{"formula": "Al₃Zr", "sg": "I4/mmm, tetragonal", "case": "Strukturbericht D0_23", "xc": "PBEsol + non-self-consistent spin-orbit coupling on rescaled r2SCAN geometries", "remark": "not checked against measurements", "area-normalised bulk conductance in the ballistic limit ([1-1-1] direction, 300 K) [×10¹⁵ S/m²]": 0.315}